Within PBEsol, the point defect Sc_Sn in dicalcium stannate (Ca₂SnO₄) in Pbam (1 in 4) is found to have a total spin magnetic moment of the cell of 1 μB and a largest single-site spin moment (m_max) of 0.215 μB.
Within r2SCAN, the point defect In_Si (site 5 of 5) in ordered Sn₀.₅Si₂.₅N₄ in Pm (1 in 10) is found to have a total spin magnetic moment of the cell of 0.998 μB and a largest single-site spin moment (m_max) of 0.385 μB.
The neutral point defect V_O (next to 1 Ni and 2 Te) in NiTeO₄ in Imma (24-atom cell) was studied in PBEsol (remark: not the ground state), where its total spin magnetic moment of the cell equals 8 μB and its largest single-site spin moment (m_max) equals 1.524 μB.
The point defect Co_Ni (site 1 of 3) in Mg₂CeNi₉ in R3̄m (1 in 36) was studied in PBEsol (remark: doubtful), where its total spin magnetic moment of the cell equals 6.005 μB.
The neutral point defect V_Al (site 2 of 3) in GaAl₅P₆ in R3 (48-atom cell) was studied in PBEsol (remark: doubtful: the moment doesn't fit the electron count, so bands are partly filled on this k-mesh), where its total spin magnetic moment of the cell equals 2.25 μB and its largest single-site spin moment (m_max) equals 0.254 μB.
Within PBEsol, a neutral P-on-S antisite (site 5 of 6) in NaYP2S6 in P-1 (40-atom cell) is found to have a total spin magnetic moment of the cell of 1 μB and a largest single-site spin moment (m_max) of 0.299 μB.
The neutral point defect V_Br (site 1 of 3) in AgPbBr₃ in Pm (35-atom cell) was studied in r2SCAN+rVV10, where its total spin magnetic moment of the cell equals 1 μB and its largest single-site spin moment (m_max) equals 0.190 μB.
Within HSE06, the point defect Ti_V in gurimite (barium orthovanadate) (1 in 4) is found to have a total spin magnetic moment of the cell of 1 μB and a largest single-site spin moment (m_max) of 0.302 μB.
Within r2SCAN+rVV10, the point defect Pt_Mo in molybdic anhydride-II in P2₁/m (25% Pt) is found to have a total spin magnetic moment of the cell of 2 μB and a largest single-site spin moment (m_max) of 0.951 μB.
The neutral point defect V_Al (next to 8 Co) in Co₃NiAl₄ in P4/mmm (32-atom cell) was studied in OFR2 (remark: doubtful), where its total spin magnetic moment of the cell equals 0.963 μB.
The point defect P_S (site 1 of 2) in TaS₂H in R3m (1 in 14) was studied in r2SCAN+D3(BJ), where its total spin magnetic moment of the cell equals 1 μB and its largest single-site spin moment (m_max) equals 0.250 μB.
The point defect O_F in ZnReF₆ in R3̄ (16.7% O) was studied in PBEsol, where its total spin magnetic moment of the cell equals 2 μB and its largest single-site spin moment (m_max) equals 0.916 μB.
Within r2SCAN+rVV10, the point defect F_O (site 3 of 6) in Sc₂ZnVO₆ in P1 (1 in 18) is found to have a total spin magnetic moment of the cell of 4 μB and a largest single-site spin moment (m_max) of 1.550 μB.
Within mTASK, Mn substituting for Mg in ilmenite-type MgGeO3 in R-3 (1 in 8) is found to have a total spin magnetic moment of the cell of 5 μB and a largest single-site spin moment (m_max) of 4.648 μB.
The neutral point defect V_La in Ca₂LaTaN₄ in Pmn2₁ (32-atom cell) was studied in vdW-DF-cx, where its total spin magnetic moment of the cell equals 2.998 μB and its largest single-site spin moment (m_max) equals 0.466 μB.
The point defect Sn_V in MgCo₂V₂O₈ in C2/m (1 in 4) was studied in HLE16, where its total spin magnetic moment of the cell equals 13 μB and its largest single-site spin moment (m_max) equals 2.690 μB.
The point defect Cu_Cd in MgCdZn₂O₄ in I4̄ (1 in 5) was studied in r2SCAN, where its total spin magnetic moment of the cell equals 1 μB and its largest single-site spin moment (m_max) equals 0.667 μB.
The point defect Fe_Cd in hawleyite (cadmium monosulfide) (1 in 16) was studied in PBEsol+SOC, where its total spin magnetic moment of the cell equals 4.072 μB, its largest single-site spin moment (m_max) equals 3.306 μB and its magnitude of the largest atomic orbital magnetic moment equals 0.097 μB.
Within PBEsol, the point defect Y_Zr in K₂Li₂ZrTe₄ in C2 (1 in 4) (remark: doubtful) is found to have a total spin magnetic moment of the cell of 0.189 μB and a largest single-site spin moment (m_max) of 0.020 μB.
The point defect Gd_Ba in rock-salt baria in Fm3̄m (1 in 16) was studied in r2SCAN (remark: doubtful), where its total spin magnetic moment of the cell equals 7.777 μB and its largest single-site spin moment (m_max) equals 6.956 μB.
Within PBEsol+SOC, the point defect P_Se (next to 1 As and 1 Se) in diarsenic pentaselenide (As₂Se₅) in Fdd2 (1 in 20) (remark: doubtful) is found to have a total spin magnetic moment of the cell of 1.001 μB and a largest single-site spin moment (m_max) of 0.271 μB.
The neutral point defect Br_I in Mn₂Cl₂BrI in Cm (24-atom cell) was studied in vdW-DF-cx, where its total spin magnetic moment of the cell equals 0.000 μB and its largest single-site spin moment (m_max) equals 4.493 μB.
Within r2SCAN, the neutral point defect V_N (site 2 of 6) in GaAl₅N₆ in Amm2 (48-atom cell) is found to have a total spin magnetic moment of the cell of 1 μB and a largest single-site spin moment (m_max) of 0.052 μB.
Within r2SCAN, the neutral point defect V_F in NiRhF₆ in P312 (24-atom cell) is found to have a total spin magnetic moment of the cell of 8 μB and a largest single-site spin moment (m_max) of 1.806 μB.
Within r2SCAN+D3(BJ), the point defect Se_Cl in Ag₂ZnCl₄ in I4̄ (5% Se) is found to have a total spin magnetic moment of the cell of 1 μB and a largest single-site spin moment (m_max) of 0.364 μB.
Within r2SCAN, Bi substituting for Pb (site 1 of 2) in Pb3O4 in Pbam (1 in 12) is found to have a total spin magnetic moment of the cell of 1 μB and a largest single-site spin moment (m_max) of 0.166 μB.
The point defect Co_Al in RbAlC₂O₆ in R3̄ (1 in 4) was studied in r2SCAN, where its total spin magnetic moment of the cell equals 4 μB and its largest single-site spin moment (m_max) equals 3.066 μB.
The point defect Pb_Al (site 5 of 8) in ordered AlAs₀.₈₇₅Sb₀.₁₂₅ in Cm (1 in 16) was studied in PBEsol (remark: doubtful: it relaxed to a cell whose proportions differ from the given one's by over 8%), where its total spin magnetic moment of the cell equals 0.316 μB and its largest single-site spin moment (m_max) equals 0.034 μB.
The point defect Lu_Pb in rutile plumbic oxide (12.5% Lu) was studied in r2SCAN+rVV10, where its total spin magnetic moment of the cell equals 0.922 μB and its largest single-site spin moment (m_max) equals 0.147 μB.
The neutral point defect V_Rb in Rb₂ScInBr₆ in R3̄ (30-atom cell) was studied in r2SCAN+rVV10, where its total spin magnetic moment of the cell equals 1 μB and its largest single-site spin moment (m_max) equals 0.349 μB.
The point defect Ti_Bi (site 2 of 3) in Bi₃InSe₆ in Cm (1 in 9) was studied in SCAN+rVV10, where its total spin magnetic moment of the cell equals 1 μB and its largest single-site spin moment (m_max) equals 0.845 μB.
Within Hartree-Fock, Bi substituting for Te in Zn3GeTe2F6 in C2 (12.5% Bi) is found to have a total spin magnetic moment of the cell of 1 μB and a largest single-site spin moment (m_max) of 0.411 μB.